First-principles data

Crystal, Space group, Case, Method, Remark, Result
film of IrPt on Al₂O₃, -, -, r²SCAN with HSE06 band edges, a learned potential made the glass; doubtful, p-type Schottky barrier height 3.11 eV
"Fd-3m ZnCr2O4(110) on P4mm BaTiO3(110), fit 3", -, -, r²SCAN+rVV10, -, ideal work of separation 2.93 J m⁻²; shortest nearest-neighbor distance across the interface 1.92 Å; interfacial dipole energy 1.28 eV
Fm-3m NaBr(100) on F-43m AlSb(110), -, -, r²SCAN+rVV10 with HSE06 band edges, -, E_v(NaBr) - E_v(AlSb) -3.14 eV; E_c(NaBr) - E_c(AlSb) 0.642 eV
A15 W(100)/Nb₃Pt(100), -, -, r²SCAN+rVV10, -, ideal work of separation 6.74 J m⁻²; shortest nearest-neighbor distance across the interface 2.52 Å; work function of W minus that of Nb₃Pt 1.11 eV
"CaIn₂P₂(0001)/SrIn₂P₂(0001), lattice match 2", -, -, r²SCAN+rVV10, -, ideal work of separation 2.66 J m⁻²; shortest nearest-neighbor distance across the interface 2.78 Å; interfacial dipole energy 0.0290 eV
tetragonal Ca₂TbMgMn₃As₃O₃, P4/nmm, -, DFT-r2SCAN, -, formation energy per atom -1.89 eV/atom
LiO(101̄2)/PbSe(100) heterostructure, -, -, r²SCAN+rVV10 with HSE06 band edges, -, E_v(LiO) - E_v(PbSe) -2.11 eV; E_c(LiO) - E_c(PbSe) 1.95 eV
PdTe(101̄0)/monoclinic Ga₂O₃(100) contact, -, -, r²SCAN+rVV10 with HSE06 band edges, this method failed a lab check: a barrier's change between two metals on one substrate, n-type Schottky barrier height 1.36 eV; p-type Schottky barrier height 2.81 eV
PdSe2 on HfSe2, -, -, r²SCAN+rVV10, -, interlayer binding energy 14.2 meV/Å^2; interlayer spacing 3.30 Å; interface dipole potential step -0.0321 eV
tetragonal Ti₂Ge, I4/mcm, -, DFT-r2SCAN, -, average volume per atom 16.1 Å³/atom
hexagonal Y₅C₂Te₃, P6̄m2, "species: Al, start: crystal", r²SCAN+rVV10, -, weight gain in the first step of aluminum uptake 1.6 %
"Fm-3m LiI(100) on Fm-3m PbS(100), fit 2", -, -, r²SCAN+rVV10, -, ideal work of separation 0.294 J m⁻²; shortest nearest-neighbor distance across the interface 2.52 Å; interfacial dipole energy 0.138 eV